Simulation summary

* gas-phase DEA reaction SnClBr + e⁻ → SnBr + Cl⁻: B2GP-PLYP-D3(BJ)//ωB97X-D3(BJ) (remark: not checked against measurements) 0 K thermochemical threshold energy 0.36 eV